{"compound": "C3GeSi4", "space_group": "Pmm2", "method": "DFT (LDA)", "electronic density of states near the Fermi level (within about 0.2 eV) [states/eV per atom]": 0.115}
{"compound": "Si2CN4", "space_group": "Aea2", "method": "PW91", "V/N [Å3/atom]": 13.5}
{"compound": "Cd6Hg2MgTe10Zn", "space_group": "Pm", "system": "(001)-plane biaxial strain: +1%", "method": "DFT-PBE", "remark": "doubtful: the gap is so narrow that the bands may be inverted", "m_e* [mₑ]": 0.03}
{"compound": "GaK2Li3O4", "space_group": "P21/c", "system": "(001)-plane biaxial strain: -0.8%", "method": "DFT-PBE", "maximum first-shell K–neighbour separation r_max [angstrom]": 3.104, "strain perpendicular to the (001) plane [%]": 0.543}